Computed values

formula  symmetry  case  method  remark  result  experiment
RhPt4  R-3m  (10-11) surface, 7.1 Å film  GGA-PBEsol  -  surface energy γ 2.26 J/m2  -
hcp elemental iron  P6_3/mmc  point defect Zn_Fe, on 1 of 36 sublattice sites  r²SCAN  -  mean density of states in a window of roughly ±0.4 eV centred on EF 0.977 states/eV per atom; electron spin polarization in an energy window around EF -71.09 %; net spin magnetisation per cell 90.26 Bohr magnetons; maximum atom-resolved spin moment 2.625 Bohr magnetons  -
V2W2S5Te3  Pm  -  SCAN+rVV10  -  mean density of states in a window of roughly ±0.4 eV centred on EF 0.494 states/eV per atom  -
Zr3NO  R-3  (0001) surface plane, film thickness 10.4 Å  SOGGA  -  mean density of states in a window of roughly ±0.2 eV centred on EF 0.660 states/eV per atom  -
SnPt3Ca2  R-3m  point defect Au_Pt, on 1 of 12 sublattice sites  HSE06  -  substitution energy 0.87 eV  -
NbMnZn2O6  P1  -  r²SCANh  -  calculated band gap 1.90 eV  -
V5B2Ge  I4/mcm  neutral V vacancy (14-fold site), 32-atom cell, from the pure elements  GGA-PBEsol  -  energy of formation 3.66 eV  -
SnCuPd  I4/mmm  (001) surface plane, film thickness 13.5 Å  HSEsol  -  calculated band gap 0.00 eV  -
Mn2VSe3  Pm  -  SCAN+rVV10  doubtful: the cell isn't fully relaxed  maximum atom-resolved spin moment 4.062 Bohr magnetons  -
PtNb4  C2/m  -  SevenNet-0 (machine-learned potential)  -  cell volume per atom 17.6 A^3/atom  -
CoRuHfSc  F-43m  -  LDA  -  mean density of states in a window of roughly ±0.4 eV centred on EF 0.491 states/eV per atom  -
yttrium orthoscandate  Pnma  point defect Fe_Sc, 25% Fe doping  HSE06  doubtful: two programs disagree under PBEsol  calculated widest DOS gap near the Fermi level EF 3.710 eV; calculated ε(lowest unoccupied) − ε(highest occupied) 3.710 eV; net spin magnetisation per cell 5 Bohr magnetons; maximum atom-resolved spin moment 4.168 Bohr magnetons  YScO3 (amorphous): band gap = 6.0 eV (film)
Sn4Pd2Sb  R-3m  -  PBEsol+DMFT  -  largest local d moment surviving at long times in the paramagnet 0.002 Bohr magnetons; maximum short-time (τ = 0) d-shell moment 0.701 Bohr magnetons  -
BaCa2RuFe2O9  P3m1  -  SevenNet-0 (machine-learned potential)  -  highest Γ-point phonon frequency of the simulation cell 674.6 1/cm  -
InCuPtMg  F-43m  (110) surface plane, film thickness 11.2 Å  HSE06  doubtful: it includes the strain energy of another functional's geometry  surface energy γ 1.03 J/m2  -
IrMoTaTi  -  thin film exposing the (110) face, ~9 Å thick, outermost Ir replaced by Ni  r²SCAN  -  work function φ 4.52 eV  -
SnCd2S2Se  P3m1  point defect S_Sn[0], relative to the pure elements, supercell of 24 atoms  vdW-DF2  doubtful: it includes the strain energy of another functional's geometry  energy of formation 1.76 eV  -
Cu5Pd6Ta  -  thin film exposing the (010) face, thickness ≈ 12 Å, indexed as {110} in the underlying tetragonal cell  HSE06  -  work function φ 4.48 eV  -
YbIn3  Pm-3m  (111) surface, 5.3 Å film  LDA  doubtful  work function φ 3.92 eV  -
HfZr2S3Se3  -  neutral S vacancy (next to 1 Hf and 2 Zr) in a sheet, 27-atom cell  HSE06  -  calculated widest DOS gap near the Fermi level EF 1.549 eV  -
In2Cu7FeMg2  P2_1  intermediate pair configuration  r²SCAN+rVV10  doubtful: it includes the strain energy of another functional's geometry  pair interaction energy E_int (negative values indicate attraction) -0.053 eV  -
Ca2Nb2O7  Fd-3m  Y substituting for Ca, 1 in 8  DSH  -  calculated widest DOS gap near the Fermi level EF 3.323 eV; calculated ε(lowest unoccupied) − ε(highest occupied) 0.000 eV  undoped Ca2Nb2O7 (phase not stated): band gap = 4.3 eV (powder)
Ga3In2N3As2  Cm  (010) surface plane, film thickness 7.2 Å  HISS  -  electron affinity 3.86 eV  -
GaIn5As3Sb3  P3m1  -  PBEsol+D3(BJ)  -  calculated ε(lowest unoccupied) − ε(highest occupied) 0.000 eV  -